Simulation summary

We ran DFT (PBEsol) on GdScTe$_2$ in R$\bar{3}$m and found that its lattice constant a is 4.229 Å, its lattice constant c is 20.70 Å, its density is 7.108 g/cm³, its mean distance to the nearest neighbour is 2.955 Å, its shortest distance from Gd to its first shell of neighbours is 3.064 Å and its longest distance from Gd to its first shell of neighbours is 3.064 Å.
We ran DFT (PBEsol) on Ti$_2$HfCN$_2$ in Imm2 (uniaxial strain ε = -0.5% along [100]) and found that its longest distance from Ti to its first shell of neighbours is 2.207 Å and its mean transverse strain is 0.114 %.
When ordered Ge$_{0.25}$Si$_{0.75}$ in P$\bar{4}$m2 (+1.5% isotropic strain within the (100) plane) is calculated with DFT (PBEsol), the energy relative to the unstrained cell is 5.574 meV/atom and the mean in-plane stress, positive in tension is 2.830 GPa.
We ran r2SCAN+D3(BJ) on zinc germanium nitride in P$\bar{6}$m2 and found that its density of states within about 0.2 eV of the Fermi level is 0.326 states/eV per atom and its mean Fermi velocity is 3.322 10⁵ m/s.
We ran DFT (PBEsol) on MnTe in P63/mmc (+3.6% biaxial strain in the (0001) plane, other dimensions held) and found that its mean distance to the nearest neighbour is 2.835 Å, its shortest distance from Mn to its first shell of neighbours is 2.835 Å and its longest distance from Mn to its first shell of neighbours is 3.095 Å.
When ordered W$_{0.5}$Mo$_{0.5}$S$_{1.5}$Se$_{0.5}$ in P3m1 is calculated with GFN1-xTB (tight binding), the electron effective mass is 1.05 m_e.
When Ti$_5$C$_2$N$_3$ in I4/mmm (uniaxial strain ε = +3% along [001]) is calculated with GFN1-xTB (tight binding), the volume is 9.6 Å³/atom.
When SbPF10 in P-1 is calculated with PBE0@PBE, the calculated band gap is 7.32 eV.